Calculated properties

We ran DFT (r2SCAN) on Al4Br7 (space group R-3m) and found that its conduction-band effective mass is 0.50 mₑ.